First-principles data

Zr6FeSi2 (P31m), indium on the silicon site, substituted fraction x = 1/6
functional: r2SCAN meta-GGA
DOS within ~0.4 eV of E_F: 1.008 states/eV per atom

CaY2Te3 (P-3m1), neutral tellurium on the calcium site, supercell of 24 atoms
functional: PBEsol+SOC
DOS within ~0.4 eV of E_F: 0.425 states/eV per atom

TaPtS2Se2 (P3m1), niobium on the tantalum site, substituted fraction x = 1/4
functional: vdW-DF-cx
DOS within ~0.4 eV of E_F: 0.319 states/eV per atom

Nb10LiGa7 (P1), intermediate pair
functional: r²SCAN+SOC
DOS within ~0.4 eV of E_F: 0.537 states/eV per atom

Ba4Rh2AuZn (P-6m2), neutral gold monovacancy, supercell of 32 atoms
functional: r2SCAN meta-GGA
DOS within ~0.4 eV of E_F: 0.705 states/eV per atom

Ag3In (C2/m)
functional: HISS
DOS within ~0.4 eV of E_F: 0.257 states/eV per atom

LaZr2NiN4 (Cmcm)
functional: optB88-vdW
DOS within ~0.4 eV of E_F: 0.390 states/eV per atom

Sr6AgIn (C2/m), neutral indium on the strontium site (13-fold site), supercell of 32 atoms
functional: HSE06 hybrid DFT
DOS within ~0.4 eV of E_F: 0.784 states/eV per atom

Ba4AuGa (P4/mmm), Y substituting for Ba (next to 5 Ba and 4 Ga), 1 in 16
functional: DFT (PBEsol)
DOS within ~0.4 eV of E_F: 0.946 states/eV per atom

Sc4TiAl3 (P4/mmm)
functional: r2SCAN meta-GGA
DOS within ~0.4 eV of E_F: 0.523 states/eV per atom
spin polarization around the Fermi energy: -0.97 %
maximum atom-resolved spin moment: 1.960 Bohr magnetons

NbCo2 (P63/mmc)
functional: DFT (PBEsol)
DOS within ~0.4 eV of E_F: 1.468 states/eV per atom
spin polarization around the Fermi energy: -5.45 %
maximum atom-resolved spin moment: 0.497 Bohr magnetons

Rh4Sn5 (Fmmm), neutral rhodium monovacancy (site 3 of 3), supercell of 36 atoms
functional: DFT (PBEsol)
DOS within ~0.4 eV of E_F: 0.445 states/eV per atom

TaW4Mo3 (Pmmm)
functional: HSE06 hybrid DFT
DOS within ~0.4 eV of E_F: 0.338 states/eV per atom

CaMg4Sn3 (P4/mmm), cadmium on the magnesium site, dopant: Cd, 25%
functional: MS-PBEl
DOS within ~0.4 eV of E_F: 0.292 states/eV per atom

WRu2Al (Fm-3m), neutral ruthenium monovacancy, supercell of 32 atoms
functional: HSE06 hybrid DFT
DOS within ~0.4 eV of E_F: 0.723 states/eV per atom

Sc4Ru8Ga2AlIn (I4/mmm)
functional: TM
DOS within ~0.4 eV of E_F: 1.043 states/eV per atom

Cu3AsS4 (I-42m), indium on the copper site (site 1 of 2), substituted fraction x = 1/12
functional: r²SCAN+D4
DOS within ~0.4 eV of E_F: 0.265 states/eV per atom

BaAgGa6 (P4/mmm), neutral barium monovacancy, supercell of 32 atoms
functional: HSE06 hybrid DFT
remark: doubtful: the average over energy may be far from the value at the Fermi level itself, and can even change the other way
DOS within ~0.4 eV of E_F: 0.252 states/eV per atom

Hf2Ti5N7 (R-3m), lead on the titanium site (site 3 of 3), dopant: Pb, 6.67%
functional: r²SCAN+SOC
DOS within ~0.4 eV of E_F: 0.375 states/eV per atom

VMo2CrN4 (P3m1), titanium on the vanadium site, substituted fraction x = 1/4
functional: r2SCAN meta-GGA
DOS within ~0.4 eV of E_F: 0.392 states/eV per atom
spin polarization around the Fermi energy: 6.07 %
total magnetization of the cell: 5.617 Bohr magnetons
maximum atom-resolved spin moment: 2.149 Bohr magnetons

In5SnSe6 (Cm), dopants on mutually distant sites
functional: rMS-RPBEl
remark: doubtful: the average over energy may be far from the value at the Fermi level itself, and can even change the other way
DOS within ~0.4 eV of E_F: 0.158 states/eV per atom

ordered Ta0.5Nb0.5W0.5Mo0.5 (Cmm2)
functional: AM05
DOS within ~0.4 eV of E_F: 0.705 states/eV per atom

SrPdP (I41md), boron on the phosphorus site, substituted fraction x = 1/10
functional: r2SCAN meta-GGA
DOS within ~0.4 eV of E_F: 0.412 states/eV per atom

Sc2Ag3 (I4/mmm)
functional: DFT-LDA
DOS within ~0.4 eV of E_F: 0.733 states/eV per atom

CaRuO3 (P6322)
functional: HSE06 hybrid DFT
DOS within ~0.4 eV of E_F: 0.420 states/eV per atom
Hill shear modulus: 56.62 GPa
E_Hill: 146.8 GPa
elastic stiffness coefficient c11: 156.8 GPa
elastic stiffness coefficient c12: 85.93 GPa
elastic stiffness coefficient c13: 61.65 GPa

MnPd14Au (P4/mmm)
functional: TASK
DOS within ~0.4 eV of E_F: 1.146 states/eV per atom
spin polarization around the Fermi energy: -24.80 %
maximum atom-resolved spin moment: 4.365 Bohr magnetons

Mn2Ge (Fmmm)
functional: optPBE-vdW
DOS within ~0.4 eV of E_F: 1.043 states/eV per atom
spin polarization around the Fermi energy: -7.14 %
maximum atom-resolved spin moment: 3.093 Bohr magnetons

Sr3Ag2Ga7 (C2/m), neutral gallium monovacancy (7-fold site), supercell of 36 atoms
functional: BLYP
DOS within ~0.4 eV of E_F: 0.411 states/eV per atom

L12 TiAl3 (Pm-3m), silicon on the aluminum site, substituted fraction x = 1/48
functional: DFT (PBEsol)
DOS within ~0.4 eV of E_F: 0.547 states/eV per atom

Sr4MgZn3 (Pmm2), Zr substituting for Sr (next to 7 Zn), 1 in 16
functional: BEEF-vdW
DOS within ~0.4 eV of E_F: 0.941 states/eV per atom

TaMoSe3Te (Pmm2), neutral Te vacancy, 24-atom cell
functional: HSE06 hybrid DFT
remark: doubtful: the cells may differ in a second way, such as a distortion that only some of them made, so their differences needn't come from the stated change
DOS within ~0.4 eV of E_F: 0.324 states/eV per atom

Sc4AgAl3 (Pmmm)
functional: HSE06 hybrid DFT
DOS within ~0.4 eV of E_F: 0.468 states/eV per atom